Simulation summary

At the transition-state theory on RPBE//r²SCAN+rVV10 level, the reaction PH2* → PH* + H* (decomposition of an adsorbed fragment; the group's H moves to a surface C atom that is two bonds from its site) at two neighbouring top atoms (C-PH2 and bare C) on 4H-SiC(000-1), otherwise H-terminated (0.98 nm² surface cell) (remark: r2SCAN+rVV10 missed its lab check on barriers) shows a log10 of the rate constant of crossing the barrier in s⁻¹ (1100 °C) of 11.4, a log10 of the rate constant of crossing the barrier in s⁻¹ (1350 °C) of 11.6 and a log10 of the rate constant of crossing the barrier in s⁻¹ (1600 °C) of 11.8.

At the LAK on r²SCAN geometries level, a Ga atom (bonded to 4 O at 1.84 to 1.87 Å) in amorphous 1:4:1 indium-gallium-zinc oxide (no defects, quench #1) (remark: such values missed their lab check; a learned potential made the glass) shows a quadrupole coupling C_Q of ⁷¹Ga of 24.3 MHz.

At the LDA on r²SCAN+rVV10 geometries level, a free-standing (101) film of 6 cation layers cut from tetragonal (P42/nmc) ZrO2 (indexed on a 3.6 × 3.6 × 5.2 Å cell, bare, doped with 1 Si for Zr per 45 Å² cell, dopants in the middle layers) (remark: not checked against measurements) shows a solution energy (taking up α-cristobalite and giving off monoclinic ZrO2) of 0.726 eV per Si and a magnitude of the change on doping in the vacuum-level step of 0.08 eV.

At the r²SCAN+rVV10 level, aluminum-doped tetragonal HfO2 (space group P42/nmc) with Al on 12.5% of its cation sites and compensating vacancies on 3.12% of its O sites (coherent with the (001) plane of the polar phase at -2% biaxial strain, in its own most stable orientation, one SQS supercell (Hf28Al4O62)) (remark: the tetragonal cell is distorted, and is tetragonal only on average) shows a mean Bader charge of Al of 2.58 e, a mean Bader charge of Hf of 2.73 e and a mean Bader charge of O of -1.40 e.

According to LAK on r²SCAN geometries, amorphous 1:3:6 indium-gallium-zinc oxide (pristine structure) (remark: such values missed their lab check, which had only other elements; a learned potential made the glass) has a mean size of the quadrupole coupling C_Q of ¹¹⁵In (mean over 4 quenched samples) of 216 MHz, a mean size of the quadrupole coupling C_Q of ¹¹⁵In (lowest of 4 quenched samples) of 180 MHz, a mean size of the quadrupole coupling C_Q of ¹¹⁵In (highest of 4 quenched samples) of 260 MHz and a scatter (1σ) of the mean size of the quadrupole coupling C_Q of ¹¹⁵In (over 4 quenched samples) of 39 MHz.

According to scalar-relativistic ωB97M-V, a free pair of neutral ruthenium and gold atoms (lowest-lying state found, measured from the free-atom dissociation limit) (remark: not checked against measurements) has an interaction energy (1.5 Å apart) of 26.87 eV, an interaction energy (1.6 Å apart) of 16.90 eV, an interaction energy (1.8 Å apart) of 5.911 eV, an interaction energy (2 Å apart) of 0.918 eV, an interaction energy (2.2 Å apart) of -1.265 eV and an interaction energy (2.4 Å apart) of -2.025 eV.

According to PBEsol, the layered Ruddlesden-Popper perovskite Sr4Ti3O10 ((001) film at +2% biaxial strain, space group Aea2, the ideal Ruddlesden-Popper cell's axes a ≤ b) (remark: not checked against measurements) has a mean polar displacement of Ti along a of 0.095 Å, a mean polar displacement of Ti along b of 0.095 Å and a mean polar displacement of Ti along c of 0.000 Å.

At the HSE06 + Boltzmann transport with a constant mean free path level, HfRhGe (#189) (cell and coordinates from the r²SCAN meta-GGA) (remark: the same calculation in r2SCAN missed its lab check) shows an ordinary weak-field Hall coefficient at 295 K (negative if electron-like) (field along a) of 2.35 ×10⁻¹⁰ m³/C, an ordinary weak-field Hall coefficient at 295 K (negative if electron-like) (field along c) of 9.78 ×10⁻¹⁰ m³/C and an ordinary weak-field Hall coefficient at 295 K (negative if electron-like) (averaged over directions) of 4.83 ×10⁻¹⁰ m³/C.

At the r²SCAN+rVV10 level, one H2O molecule on free-standing graphene with a ten-atom hole (two fused rings) whose 8 rim atoms each carry one H (at the transition state for passing through) shows a harmonic wavenumber of the guest with the sheet held still (highest mode) of 3885 cm-1, a harmonic wavenumber of the guest with the sheet held still (2nd highest mode) of 3774 cm-1, a harmonic wavenumber of the guest with the sheet held still (3rd highest mode) of 1601 cm-1, a harmonic wavenumber of the guest with the sheet held still (4th highest mode) of 307 cm-1, a harmonic wavenumber of the guest with the sheet held still (5th highest mode) of 211 cm-1 and a harmonic wavenumber of the guest with the sheet held still (6th highest mode) of 184 cm-1.

At the PBE0-D3(BJ)//ωB97X-D3(BJ) level, InH2⁻ formation from gaseous InH2(PH3) by electron-induced dipolar dissociation with loss of PH3⁺ (remark: not checked against measurements) shows a thermochemical threshold energy at 0 K of 8.79 eV.

At the r2SCAN level, an O atom (bonded to 1 In and 2 Ga at 1.83 to 2.23 Å) in low-density a-InGaZnO4 model with ρ = 5.53 g·cm⁻³ (no defects, quench #8) (remark: such values missed their lab check; a learned potential made the glass) shows a quadrupole coupling C_Q of ¹⁷O of 5.66 MHz and a field-gradient asymmetry η of 0.43.

At the r²SCAN-D4/SMD//B3LYP-D4 level, the aqueous cleavage of the As-O bond of As(OH)2-OAs(OH)2 (a cluster model of the native oxide of a III-V compound of As) by water (associative mechanism, in pure water, 3 extra water molecules treated explicitly) (remark: this method missed its lab check; in ωB97M-V/SMD it lies below a neighboring minimum, so is no barrier from that side) shows a Gibbs energy of the first transition state relative to the separated reactants (As-O forms, 25 °C) of 70.7 kJ/mol.

According to HSE06 on r²SCAN geometries, a Ga atom (neighbours O at 1.82, 1.83 and 1.90 Å; H at 2.20 Å; nearest metal Zn at 2.74 Å; 1.72 Å from the defect) with the most spin in its sphere at an O vacancy holding one H (charge 0; as H on metal; the missing O was bonded to 1 In, 2 Ga and 1 Zn; nearest metals Ga at 1.7 Å, In at 1.8 Å, Ga at 2.1 Å, Zn at 2.6 Å and Zn at 3.6 Å) in amorphous 1:2:1 indium-gallium-zinc oxide (remark: not checked against measurements; a learned potential made the glass; this method's Ga and In couplings were 30 to 70% too small in two measured radicals; the isotropic part lacks core polarization; this form is never the stable one in HSE06) has an isotropic ⁶⁹Ga hyperfine coupling of 1309 MHz, a principal ⁶⁹Ga hyperfine value (smallest in size) of 1242 MHz, a principal ⁶⁹Ga hyperfine value (middle in size) of 1246 MHz and a principal ⁶⁹Ga hyperfine value (largest in size) of 1439 MHz.

According to RPBE//rev-vdW-DF2, the surface reaction SiH2OC(CF3)(CHC(CF3)(O))(ads) → hfac(ads) + SiH2(ads) on Rh(211) (hfac: hexafluoroacetylacetonate) (remark: not checked against measurements) has a reaction energy (each species adsorbed separately) of -0.55 eV.

At the HSE06 on r²SCAN geometries level, the P6₃mc phase of GaN with 2.08% of its gallium atoms replaced by germanium (9.2×10²⁰ cm⁻³) (periodic dopants in charge state q = 0, undoped lattice parameters from r2SCAN, w/o SOC) (remark: not checked against measurements) shows a shift of the valence band edge on doping (aligned at the host's cores) of -0.039 eV, a spectral weight kept by the valence band edge of 98 %, a share of the valence band edge on Ge of 0.2 %, a shift of the conduction band edge on doping (aligned at the host's cores) of -0.166 eV, a spectral weight kept by the conduction band edge of 99 % and a share of the conduction band edge on Ge of 1.6 %.

At the LC-ωPBE level, a Si dangling bond (backed by three Si, a centre of the Pb family) near the interface of SiO2 on (001) silicon (model 2) (1.2 Å into the Si from interface 2, total charge 0, reaction: Si• + H2 → Si-H + H) (remark: one path at one site in one model; the released atom ends up bonded, not free; the same calculation in HSE06 missed its lab check) shows a forward barrier of 0.77 eV, a reverse barrier of 0.87 eV and a reaction energy (final less initial state) of -0.10 eV.

According to PBEsol, the open step edge parallel to [11-2] between (111) terraces of iridium (Ir) (#225) (vicinal (465), 13.6 Å terraces, step height 1 ML, no reconstruction, Ir site with CN = 10 for r_cut = 3.25 Å) has an outward displacement from the bulk site (normal to the vicinal surface) of 0.04 Å, a mean change in its bond lengths from the bulk of 0.0 % and a centre of its occupied d states (relative to the Fermi level) of -3.33 eV.

At the HSE06 level, a near-interface N-Ga3 dangling bond for Al2O3 on GaN(0001) (1.0 Å into the GaN from interface 2, the N face, (000-1), of GaN against Al2O3, total charge 0, reaction: N• + H2 → N-H + H) (remark: one path at one site in one model; the start is hardly a minimum; not checked against measurements) shows a forward barrier of 0.00 eV and a reaction energy (final less initial state) of -0.55 eV.

According to r2SCAN, hcp Ru(10-11) with a thin melt-quenched Al2O3 overlayer (layer areal density 52 atoms nm⁻², mean over 2 realizations, cleaved with the outermost plane 0.34 Å above the second, in-plane cell area 105 Å²) (remark: not checked against measurements; a learned potential made the layer) has a fraction of reflected electrons that keep their in-plane wavevector of 0.49 and a fraction of electrons reflected into another band of 0.63.

At the r²SCAN+rVV10//rev-vdW-DF2 level, the reaction Ru(C6H6)(chd)(g) + 24 N2O(g) → Ru(s) + 12 CO2(g) + 7 H2(g) + 24 N2(g) (chd: 1,3-cyclohexadiene) (remark: this method missed its lab check, putting depositions too far uphill) shows an electronic reaction energy of -57.06 eV, a reaction free energy with each gas at 1 bar (200 °C) of -71.49 eV, a reaction free energy with each gas at 1 bar (300 °C) of -74.03 eV and a reaction free energy with each gas at 1 bar (400 °C) of -76.62 eV.

According to optB88-vdW//rev-vdW-DF2, the elementary step O2_ads → 2 O_ads at the Si-terminated TaSi2(10-12) surface (remark: the same calculation in rev-vdW-DF2 missed its lab check; it probably has a faster way to split; no saddle, as the path falls straight to the products; a reactant or product has no intact minimum) has an energy of the proposed path's top relative to the gas-phase reactant of -2.98 eV.

At the scalar-relativistic r²SCAN level, a free pair of neutral sulfur and tin atoms (lowest electronic state found, interaction energy divided by the bare nuclear Coulomb repulsion) (remark: not checked against measurements) shows a screening function (0.6 Å apart) of 0.0451, a screening function (0.7 Å apart) of 0.0316, a screening function (0.8 Å apart) of 0.0217, a screening function (0.9 Å apart) of 0.0152, a screening function (1 Å apart) of 0.0108 and a screening function (1.1 Å apart) of 0.00784.

At the RPBE on rescaled r²SCAN geometries level, a suspended (111)-oriented film, 3.07 nm in thickness, of cobalt disilicide (CoSi2) (#225) (30 atomic planes, both sides ending in Si 0.77 Å above the adjacent Co plane as cut, ordered F overlayer adsorbed on the upper side at 8.2 atoms nm⁻², current in the [10-1] direction at 300 K) (remark: not checked against measurements) shows a ballistic conductance per width of 27.3 G₀/nm, a ballistic conductance per cross-sectional area of 0.680 ×10¹⁵ S/m², a ratio to the bulk's ballistic conductance per area of 0.868, a ratio to the bulk's conductivity (at the same constant relaxation time) of 0.707 and a ratio to the clean film's ballistic conductance (along the same crystal direction) of 0.927.

According to LAK on r²SCAN geometries, an In atom (bonded to 6 O; 3.69 Å from the defect) at interstitial H (charge -1; as a hydroxyl; nearest metals In at 2.6 Å, Ga at 2.7 Å, In at 2.7 Å, In at 3.1 Å and Zn at 3.2 Å) in amorphous 10:1:1 indium-gallium-zinc oxide (remark: such values missed their lab check, which had only other elements; a learned potential made the glass; metals trap two of the electrons, and in HSE06 such forms are almost never as stable as charge +1; includes a lasting rearrangement of the glass) has a quadrupole coupling C_Q of ¹¹⁵In of 125 MHz.